Simulation summary

DFT (PBEsol) predicts that monoclinic RbTlCdSe2 (#12) has a computed largest Eg near the Fermi energy of 1.270 eV and a computed energy gap between occupied and unoccupied states of 1.270 eV.
r2SCAN meta-GGA gives rhombohedral LaSb5O12 (#166) a computed largest Eg near the Fermi energy of 3.911 eV and a computed energy gap between occupied and unoccupied states of 3.911 eV.